Calculated properties

HSE06 gives Heusler Co2MnGa (Fm-3m) (remark: doubtful) a lowest optical phonon at the zone centre (negative if imaginary) of 181.4 cm⁻¹.

LAK gives FeNi7 (Fm-3m) a density of states within about 0.2 eV of the Fermi level of 0.699 states/eV per atom, a spin polarisation near the Fermi level of -67.23 % and a largest spin moment on one atom of 3.165 μB.

rev-vdW-DF2 gives AlYSn2 (I4/mmm) (on the lattice of MgYSn2) a density of states within about 0.2 eV of the Fermi level of 0.456 states/eV per atom and a mean Fermi velocity of 7.508 10⁵ m/s.

HSE06 gives B5InP6 (R3) a formation energy of -0.20 eV per atom.

LDA gives Ba2CdO3 (P-3m1) an elastic Debye temperature of 256.8 K.

HSE06 predicts that Al2B3N5 (I-4m2) (+1% biaxial strain in the (100) plane) has a volume of 7.6 Å³ per atom.

r2SCAN predicts that BiNa2O6Ta (R3) (-0.8% biaxial strain in the (10-10) plane) has a lowest optical phonon at the zone centre (negative if imaginary) of 35.39 cm⁻¹, a mean electronic relative permittivity of 5.042 and a long-wavelength refractive index (mean over directions) of 2.245.

r2SCAN gives Ag3F7Ti (Cm) a formation energy of -2.31 eV per atom.

HSE06 predicts that Ag3Cu (Pm-3m) (on the lattice of PdAg3) has a density of states within about 0.2 eV of the Fermi level of 0.234 states/eV per atom.

r2SCAN gives Ti2WC2 (Cm) a volume of 11.6 Å³ per atom.

MACE-MPA-0 (machine-learned potential) gives BGa3NP3 (Cm) a formation energy of -0.18 eV per atom.

PBEsol gives AuNi (Pm-3m) (remark: without LO-TO splitting) a highest zone-center phonon frequency of 210 cm⁻¹.